Calculated properties

compound & system & method & remark & isotropic ⁶⁹Ga hyperfine coupling a [MHz] & axial ⁶⁹Ga hyperfine coupling b (A∥ = a + 2b) [MHz] \\
\hline
α-GaN & Ca-on-Ga substitution neighboring a Fe-on-Ga substitution, charge -1, spin 5/2, about Cs symmetry, nucleus: Ga with 4 N at 1.94 to 1.96 Å, 3.19 Å from the atom with the most spin, mean of 2 alike & r²SCAN on HSE06 geometries & the isotropic part lacks core polarization; in a test radical the isotropic part was over 25% off the all-electron value & 7.02 & 0.96 \\